Simulation summary

## Na₄TaO₄ in I4/m
SevenNet-0 (machine-learned potential) results
remark: without LO-TO splitting
ω_max(Γ): 704 1/cm